Simulation summary

Compound, System, Theory, Remark, "Energy of the transition state less that on the clean surface, both relative to the gas [eV]"
Ru(CO)₂* → Ru(CO)* + CO* on Ru(0001) with 7.9 CO/nm² preadsorbed, 1.02 nm² cell, optB88-vdW//rev-vdW-DF2, "the same calculation in rev-vdW-DF2 missed its lab check on clean surfaces' barriers; the barrier may be too high, as the path starts above the reactants' lowest state", 1.61
reaction Mo((CH3)3CN)2(N(CH3)2)2* → Mo(CH3C(CH2)(CH3)N)((CH3)3CN)(N(CH3)2)2* + H* on Mo(110) precovered with 3.4 N(CH3)2 per nm², 1.75 nm² cell, optB88-vdW//rev-vdW-DF2, "the same calculation in rev-vdW-DF2 missed its lab check on clean surfaces' barriers; the layer rearranges into a higher form than its reference, and a lower one may exist; it binds differently on the clean surface", 4.03